Computed values

quartz (silica) (space group P3221), Si-site As, charge +1, atom: O with 1 As at 1.68 Å and 1 Si at 1.68 Å, 1.7 Å from the defect | r2SCAN | ground-state Bader charge of O -1.32 e | Bader charge difference Δq of O (defective minus pristine crystal) 0.30 e